{"compound": "fluorinated monoclinic ZrO2(-111), with 18.0 F per nm²", "system": "surface Zr atom (bonded to 5 F and 4 O; 2.1 Å below the surface's top heavy atom; one of 3 alike)", "method": "r²SCAN ΔSCF on r²SCAN+rVV10 geometries", "remark": "its lab check passed, but had no case like this; the surface is metastable, as it has a lower form; less sure for a transition metal in a compound", "zirconium 3d5/2 core-electron binding energy shift (ΔCEBE) from the same level in the substrate [eV]": 1.36, "Zr 3d5/2 initial-state shift vs. the substrate line [eV]": 0.99, "final-state component of the Zr 3d5/2 CLS (referenced to the substrate line) [eV]": 0.37}